Simulation summary

1. PtRh₃La₂Ge₄ in #115: r2SCAN width of the photon-energy range with hyperbolic dispersion 0.00 eV, avg. Im ε_inter for λ from 800 to 2500 nm 40
2. Ni₃Mg₂As in #194: r2SCAN width of the photon-energy range with hyperbolic dispersion 0.00 eV, avg. Im ε_inter for λ from 800 to 2500 nm 42
3. Al₉IrSr in #194: r2SCAN width of the photon-energy range with hyperbolic dispersion 0.00 eV, avg. Im ε_inter for λ from 800 to 2500 nm 44
4. Zn₂Cu₄Hf₃ in #12: r2SCAN width of the photon-energy range with hyperbolic dispersion 0.00 eV, avg. Im ε_inter for λ from 800 to 2500 nm 34
5. Ag₂Cu₇Ca₃ in #166: r2SCAN width of the photon-energy range with hyperbolic dispersion 0.00 eV, avg. Im ε_inter for λ from 800 to 2500 nm 46
6. Zn₄Ba₃ in #63: r2SCAN width of the photon-energy range with hyperbolic dispersion 0.00 eV, avg. Im ε_inter for λ from 800 to 2500 nm 39
7. Pd₉TiMg₂ in #123: r2SCAN width of the photon-energy range with hyperbolic dispersion 0.00 eV, avg. Im ε_inter for λ from 800 to 2500 nm 33
8. Ni₇Y₃B₂ in #166: r2SCAN width of the photon-energy range with hyperbolic dispersion 0.00 eV, avg. Im ε_inter for λ from 800 to 2500 nm 37
9. CuPtSrGe₂ in #119: r2SCAN width of the photon-energy range with hyperbolic dispersion 0.00 eV, avg. Im ε_inter for λ from 800 to 2500 nm 18
10. PdMg₂Ca₈ in #12: r2SCAN width of the photon-energy range with hyperbolic dispersion 0.00 eV, avg. Im ε_inter for λ from 800 to 2500 nm 28
11. Y2Pd4AlSi3 in P-4m2: r2SCAN width of the photon-energy range with hyperbolic dispersion 0.00 eV, avg. Im ε_inter for λ from 800 to 2500 nm 30
12. Ga₄ZnNi₃La₂ in #115: r2SCAN width of the photon-energy range with hyperbolic dispersion 0.00 eV, avg. Im ε_inter for λ from 800 to 2500 nm 35